1. (110) surface of silicon with every outermost atom terminated by a single hydrogen atom, etch step (*Si)(*SiH)SiCl2 + Cl2(g) → (*SiH)SiCl3 + *SiCl (Cl2 breaking the Si-Si back bond; once the site has reacted with 1 HCl), 1.25 nm² slab model: r2SCAN+rVV10 (remark: not checked against measurements) E_ads of the reactant (negative if bound) -0.24 eV, ΔE (separated reactants → product) -4.35 eV
2. corundum (Al2O3), Se_O defect, spin-polarized, total moment 1 μB at charge state +1 and 0 μB at charge state 0: DD-r2SCAN (remark: one charge is never the lowest (negative U); such values missed their lab check) relaxation energy in charge state +1, from the equilibrium geometry of charge state 0 1.22 eV, Huang–Rhys factor in charge state +1, starting from the geometry of charge state 0 18, effective phonon energy at charge +1, +1/0 configuration coordinate 59 meV, relaxation energy in charge state 0, from the equilibrium geometry of charge state +1 1.30 eV, Huang–Rhys factor in charge state 0, starting from the geometry of charge state +1 18, effective phonon energy at charge 0, +1/0 configuration coordinate 64 meV
3. dissociation of Ru(acac)(CO)* into Ru(CO)* and acac* on the Ru(10-15) surface, acac: acetylacetonate: RPBE//rev-vdW-DF2 (remark: this method puts whole depositions too far uphill) reaction energy with each species adsorbed separately -0.32 eV
4. hydroxylated β-Ga2O3(010) surface (5.8 terminal OH nm⁻², 5.8 bridging OH nm⁻²), reaction (O)2GaEt* + H2O → (O)2Ga(OH)* + C2H6 (co-reactant's ligand exchange; following O-H* + GaEt3 → O-GaEt2* + C2H6 and then O-H* + O-GaEt2* → (O)2GaEt* + C2H6; the grafted Ga is bonded to two O and two OH of the surface), lateral cell area of 1.37 nm²: RPBE//r2SCAN+rVV10 (remark: not checked against measurements) reactant adsorption energy (negative if bound) -0.38 eV, reaction energy with both reactants and products at infinite separation -0.39 eV, energy change from the separated reactants to the separated products, at the energetically preferred site found -0.90 eV, reaction energy from separated reactants to adsorbed products, before desorption -0.12 eV, desorption energy of the volatile product -0.27 eV
5. β-Si3N4, Sb_N defect, most stable geometry for each charge state: r2SCAN (remark: not checked against measurements) relaxation volume in charge state -2 with the Fermi level at the valence band maximum 15.1 Å3, ΔV_rel (q = -2, E_F = E_C) 10.5 Å3, dE_f/dε_∥ ((001) biaxial strain, tension positive, charge state -2, E_F = E_VBM) -221 meV/%, strain sensitivity of the defect formation energy under [100] uniaxial tensile stress, signed minimum over orientations (q = -2, Fermi level at VBM) -164 meV/%, upper limit over orientations of the formation energy vs. tensile strain slope, uniaxial stress along [100], charge -2, Fermi energy at the valence band edge 67 meV/%
6. α-cristobalite SiO2(101) with 4.9 single silanols per nm², C atom (in a molecule with no bond to the surface; bonded to H, C and N; one of 2 alike) of intact adsorbed imidazole, coverage 0.61 per nm²: r2SCAN ΔSCF on r2SCAN+rVV10 geometries (remark: not checked against measurements) core-level C 1s binding-energy shift (relative to C bonded to H, C and N in gaseous imidazole, 1.37 and 1.37 Å from its heavy neighbours) -0.05 eV, initial-state part of the C 1s shift (relative to C bonded to H, C and N in gaseous imidazole, 1.37 and 1.37 Å from its heavy neighbours) 0.72 eV, final-state (screening) part of the C 1s shift (relative to C bonded to H, C and N in gaseous imidazole, 1.37 and 1.37 Å from its heavy neighbours) -0.77 eV
7. a-In-Zn-O (cation ratio In:Zn = 5:1), O atom (bonded to 4 In; 3.11 Å from the defect) at an O vacancy (charge +2; the missing O was bonded to 3 In and 1 Zn; nearest metals Zn at 2.5 Å, In at 2.6 Å, In at 2.7 Å, In at 2.7 Å and In at 3.0 Å): HSE06 on r2SCAN geometries (remark: such values missed their lab check; a learned potential made the glass) ¹⁷O quadrupole coupling constant (C_Q) 1.38 MHz
8. adsorbed ZrCl4 on the Si0.5Ge0.5(100)-2×1 surface with singly H-terminated dimers (one H per dimer atom), molecular adsorption, coverage 0.82 nm⁻²: r2SCAN+rVV10 (remark: one random arrangement of the alloy) d_min(Zr_ads-H_surf) 2.35 angstrom, largest Δd(Zr-Cl) on adsorption 0.023 angstrom
9. 2L α-In2Se3 (tetrahedral sides inward, AcBbA/BcCaB → AcBbA/CaAbC sliding), layers pressed together at 4 GPa, registry given from bottom to top, anions as capital letters: r2SCAN+rVV10 (remark: not checked against measurements; a layer's own planes slip at some shifts, so it may keep its form only by symmetry) a (fixed at the monolayer value) 4.028 angstrom, change in the electrostatic potential rise from the vacuum below to the vacuum above 10.7 mV, magnitude of ΔP_2D/2 on switching (out-of-plane dipole per unit area) 0.047 pC/m
10. aqueous cleavage of the Ge-O bond of GeH2(GeH3)-OH (a cluster model of germanium) by H2O2 (keeping its O-O bond), 3 additional explicit water molecules, 1 M etchant, associative mechanism: ωB97M-V/SMD//B3LYP-D4 (remark: this method missed its lab check; the change with temperature is unreliable) ΔG‡ at 80 °C (maximum rise in G from the reactants or any prior minimum) 109.5 kJ mol⁻¹, log10(k_Eyring/s⁻¹) per bond at 80 °C with 1 mol/L etchant -3.3
11. Cl⁻ production by DEA to gas-phase ZnCl2(C2H4) with ZnCl(C2H4) as the neutral fragment: ωB97M-V//ωB97X-D3(BJ) (remark: not checked against measurements) 0 K thermochemical limit for the reaction 0.70 eV
12. amorphous mixed oxide of indium, gallium and zinc in the atomic proportions 1:4:1, Zn atom (neighbours O at 1.86, 1.93 and 2.20 Å; nearest metal Ga at 2.62 Å; 1.65 Å from the defect) with the most spin in its sphere at an O vacancy (charge +1; the missing O was bonded to 1 Ga and 2 Zn; nearest metals Zn at 1.6 Å, Ga at 2.0 Å, Zn at 2.2 Å, Ga at 3.2 Å and In at 3.6 Å): r2SCAN (remark: not checked against measurements; a learned potential made the glass; the isotropic part lacks core polarization; this form is never the stable one in HSE06) ⁶⁷Zn isotropic hyperfine parameter A_iso 342 MHz, principal ⁶⁷Zn HFCC (smallest in magnitude) 327 MHz, intermediate-magnitude principal value of the ⁶⁷Zn hyperfine tensor 332 MHz, largest-magnitude principal value of the ⁶⁷Zn hyperfine tensor 366 MHz
13. gas-phase dissociation TiCp(NH2) → TiCp + NH2: r2SCAN-D4//ωB97X-D3(BJ) (remark: not checked against measurements; a ground state's spin is unsure) bond dissociation energy (BDE) at 0 K 4.16 eV
14. dissociative electron attachment to gas-phase Ag(PF3) giving PF3⁻ and Ag: CCSD(T)//ωB97X-D3(BJ) (remark: not checked against measurements) 0 K thermochemical limit for the reaction 0.49 eV
15. free-standing fluorite-type CeO2 (Fm-3m) nanosheet with (111) faces and 5 cation layers, each surface carrying 1 added H2O per 51 Å²: one-shot HSE06 on r2SCAN+rVV10 orbitals and geometries (remark: not checked against measurements) energy relative to the bulk cubic (fluorite, Fm-3m) phase and free H2O at 0 K 206.4 meV per cation
16. Ge(110) slab with H atoms on the remaining surface sites, band of the bend of GeH bonded to four Ge (2 modes per cell) at the reacting site after the step GeH3* → GeH* + H2(g) (at two bonded surface atoms (Ge-GeH3 and Ge-H)), A_cell = 1.4 nm²: rev-vdW-DF2 (remark: the product may have lower forms) intensity-weighted band center in the harmonic approximation 536 cm^-1
17. interstitial O in a-InGaZnO4 at a reduced density of 5.24 g/cm³, site-averaged value: HSE06 (relaxed in HSE06) (remark: a learned potential made the glass; not checked against measurements, and a related check on crystals missed) (0/−) charge transition level below the CBM 0.74 eV, (0/2−) charge transition level above the VBM 1.48 eV, (0/−) charge transition level above the VBM 1.85 eV, (−/2−) charge transition level below the CBM 1.50 eV, (−/2−) charge transition level above the VBM 1.09 eV
18. bare NiSi(010) slab (Miller indices referred to the Pnma cell with b shortest), etch step ClF3(g) → Cl (on 1 Si) + 2 F (each on 1 Si) + F (on 2 Ni) (ClF3 breaking its Cl-F bond), A = 1.13 nm² per surface cell: r2SCAN+rVV10 (remark: the surface is metastable, as it has a lower form) change in zero-point energy from the separated reactants to the product 0.03 eV
19. reaction TiCpCl* → TiCl* + (Cp)* on Si-terminated C54-TiSi2(111) precovered with 8.8 Si per nm², lateral cell area: 1.36 nm²: rev-vdW-DF2 (remark: the saddle is mainly another motion than the bond's breaking) breaking Ti-C bond distance at the TS 2.29 angstrom, ν‡ (magnitude of the imaginary frequency, fixed slab) 25 cm^-1, net Bader charge on the adsorbate in the activated complex 0.50 e, zero-point energy correction to the forward activation energy -0.09 eV
20. HfZrO4 [Pc], C on O's site, an ordered alloy, in its lowest form at each charge: r2SCAN (remark: not checked against measurements) (3+/2+) charge transition level above the VBM 2.16 eV, dε(+3/+2)/dP, referenced to the VBM -13 meV/GPa, pressure dependence of the (+3/+2) level depth below E_C, d(E_C − E_T)/dP 26 meV/GPa
21. atomic Br adsorbed on bare RuAl(110), coverage 1.00 per nm²: r2SCAN+rVV10 (remark: this method missed its lab check) energy of adsorption, negative when adsorption is favorable -3.54 eV, E_ads (vs. ½ Br2) -2.37 eV
22. monoclinic HfO2 [P21/c], V_Hf defect, charge +1, spin 1/2, about C1 symmetry, nucleus: O with 3 Hf at 2.08 to 2.19 Å and 1 O at 2.19 Å, 2.19 Å from the atom with the most spin: r2SCAN on HSE06 geometries (remark: a lower, rearranged state exists; the state is in doubt) ¹⁷O quadrupolar coupling constant C_Q -5.15 MHz, N↑ − N↓ in the atom's Voronoi cell 0.300 electrons
23. FeAl [Pm-3m], antiphase boundary on (110), with a shift of 1/2[1-11]: RPBE on r2SCAN geometries (remark: the same calculation in r2SCAN missed its lab check) fault energy per unit area 234 mJ/m²
24. amorphous mixed oxide of indium, gallium and zinc in the atomic proportions 2:1:3, O atom (bonded to 1 In, 1 Ga and 1 Zn; 3.81 Å from the defect) at an O vacancy (charge +2; the missing O was bonded to 1 In and 2 Zn; nearest metals Zn at 2.2 Å, Zn at 2.3 Å, In at 2.4 Å, Zn at 3.1 Å and In at 3.1 Å): LAK on r2SCAN geometries (remark: such values missed their lab check; a learned potential made the glass) ¹⁷O quadrupole coupling constant (C_Q) 4.04 MHz